Simulation summary

Compound, Space group, Functional, Formation energy from the elements [eV/atom]
rhombohedral K2PbBe2F8, R-3m, r2SCAN, -3.21
orthorhombic RbPd4S2, Cmmm, r2SCAN+rVV10, -0.51